First-principles data

r2SCAN + T-matrix and Boltzmann transport run on 3C-carborundum [#216], substitutional silver impurity at the silicon site, charge state 0, 3 unpaired spins, defect concentration 1e20 cm⁻³ (remark: this method missed its lab check; leaves out scattering by the defect's spin or reorientation; may not be converged in the phonon mesh) finished: phonon thermal conductivity at 300 K with the defect's mass mismatch but unchanged force constants = 219 W m-1 K-1, κ_lat at 300 K with the defect modeled as a pure force-constant perturbation = 287 W m-1 K-1